With r2SCAN, we obtain for HfZrCN [R3m] a G-modulus of 189 GPa and an elastic modulus of 455 GPa.

With r2SCAN, we obtain for InNaSi2O6 clinopyroxene a G-modulus of 57 GPa and an elastic modulus of 145 GPa.

Calculations on Cu3Ge [P63/mmc, #194] with r2SCAN yield a G-modulus of 49 GPa and an elastic modulus of 133 GPa.

With r2SCAN, we obtain for V2Ba2O7 [P-1, #2] a G-modulus of 21 GPa and an elastic modulus of 56 GPa.